First-principles data

With hybrid DFT (HSE06), we obtain for ordered HfTe$_{0.75}$Se$_{0.25}$ (C2) an enthalpy of formation of -0.90 eV atom⁻¹.
Calculations on La$_5$Lu$_3$O$_{12}$ (Pm) with AM05 (remark: doubtful: it includes the strain energy of another functional's geometry) yield an energy of mixing ΔE$_{mix}$ (reference states: La$_2$O$_3$ and Lu$_2$O$_3$, both in space group Pnma) of 56.82 meV atom⁻¹.
With DFT-PBEsol, we obtain for BeZnTe$_2$ (P3m1) (under biaxial strain of -2.25% in the (0001) plane) a calculated minimum vertical band gap of 1.823 eV.
With DFT (r2SCAN), we obtain for CdZn$_3$S$_3$Te (Cm) a mean atomic volume of 23.1 A^3/atom.